DFT results

compound; space group; case; theory; remark; highest Γ-point phonon frequency [cm-1]
MgCdZnTe3; P3m1; -0.5% biaxial strain in the (0001) plane; DFT-PBE; without LO-TO splitting; 257
HfTi2Ni2Si3; #6; -; PET-OMat-S (machine-learned potential); without LO-TO splitting; 469
ordered Mo0.5W0.5S2; #187; (0001)-plane biaxial strain: -1%; GFN1-xTB (tight binding); "doubtful: it relaxed to a cell whose proportions differ from the given one's by over 8%; without LO-TO splitting"; 451
Cd3ZnN; #221; -; DFT-PBE; without LO-TO splitting; 346